First-principles data

MnFeB$_3$ (001) surface (space group Cmcm), 8.8 Å film by hybrid DFT (HSE06) -> magnetic moment 0.99 μB/atom
PtCo$_4$Ni$_3$ (space group Pmm2) by r2SCAN+rVV10 -> magnetic moment 1.26 μB/atom
Fe$_2$Ni$_5$ (space group C2/m) by DFT (LDA) -> magnetic moment 1.20 μB/atom
MnRh$_3$Pt (010) surface (space group P2$_1$/m), 3.8 Å film by DFT (r2SCAN) (remark: not the ground state; doubtful) -> magnetic moment 0.26 μB/atom
RhNi$_4$ (space group I4/mmm) by optPBE-vdW -> magnetic moment 0.59 μB/atom
Fe5Rh (space group C2/m) by r2SCAN+rVV10 -> magnetic moment 2.46 μB/atom
MnSeTe (space group P3m1), nanosheet, 3 layers by rVV10 -> magnetic moment 1.00 μB/atom
Zr$_2$Ti$_2$CrN$_5$ (110) surface (space group I4/mmm), 4.4 Å film by DFT (r2SCAN) -> magnetic moment 0.34 μB/atom
KEuPdO$_3$ (space group C2/m) by DFT (PBEsol) -> magnetic moment 1.00 μB/atom
La$_3$MnGa$_3$Ge$_2$ (10$\bar{1}$0) surface (space group P$\bar{6}$2m), 12.4 Å film by hybrid DFT (HSE06) (remark: not the ground state) -> magnetic moment 0.42 μB/atom
Ir$_2$InO$_6$ (11$\bar{2}$0) surface (space group P$\bar{3}$1m), 5.1 Å film by DFT (r2SCAN) (remark: doubtful) -> magnetic moment 0.33 μB/atom
manganese aluminum (110) surface (space group Pm$\bar{3}$m), 10.3 Å film by HSE12s -> magnetic moment 1.96 μB/atom
RbMnVBr6 (space group P312) by vdW-DF-cx -> magnetic moment 0.78 μB/atom
Ir4Co, (0001) film, about 11 Å thick ({111} on the underlying cubic axes) by DFT (LDA) -> magnetic moment 0.30 μB/atom
VSn$_3$SSe$_7$ (space group Cm), nanosheet, 2 layers by HSE06+D3(BJ) -> magnetic moment 0.08 μB/atom
Mg$_2$ZnNiO$_4$ (space group Pm) by DFT (LDA) -> magnetic moment 0.25 μB/atom